First-principles data

Calculations on trigonal KMgBiI6 (P312) (under an applied pressure of 3 GPa) with HSE06 yield a lattice constant a of 7.523 Å, a lattice constant c of 6.979 Å, a density of 5.019 g/cm³, a mean distance to the nearest neighbour of 2.923 Å and a mean distance from the I site to its 3 nearest neighbours of 3.056 Å.

Calculations on rhombohedral Pd3Si4 (R-3m) ((0001) biaxial strain, ε = -2.4%) with r²SCAN yield a lattice constant a of 3.708 Å, a lattice constant c of 27.21 Å, a density of 6.638 g/cm³, a mean distance to the nearest neighbour of 2.486 Å, a shortest distance from Si to its first shell of neighbours of 2.469 Å and a longest distance from Si to its first shell of neighbours of 2.543 Å.

With r²SCAN, we obtain for rhombohedral ordered In0.5Ga0.5As0.25Sb0.75 (R-3m) (-0.75% axial strain in the [0001] direction) a lattice constant a of 4.080 Å, a lattice constant c of 40.93 Å, a density of 6.831 g/cm³, a mean distance to the nearest neighbour of 2.833 Å, a shortest distance from In to its first shell of neighbours of 2.830 Å and a longest distance from In to its first shell of neighbours of 3.098 Å.

With PBEsol, we obtain for Fe2Co4Si3Ge (Pmm2) (+1% uniaxial strain along [001]) a lattice constant a of 3.717 Å, a lattice constant b of 4.819 Å, a lattice constant c of 6.572 Å, a density of 7.113 g/cm³, a mean distance to the nearest neighbour of 2.349 Å and a shortest distance from Si to its first shell of neighbours of 2.300 Å.